Eu2H3Cl [P-3m1] by r2SCAN => density ρ 6.01 g/cc, energy above the convex hull of competing phases 10 meV/atom, cohesive energy per atom 3.33 eV per atom
Bi2PoO2 [I4/mmm] by r2SCAN+rVV10 => magnetization M 0.00 Bohr magnetons per atom